Q: What does r2SCAN+rVV10 give for CsKTl2Se4 (cesium potassium thallium selenide) in I4 (remark: doubtful: it includes the strain energy of another functional's geometry)?
A: The total energy with respect to the I422 configuration with 100% unlike-atom pairs is -3.240 meV atom⁻¹.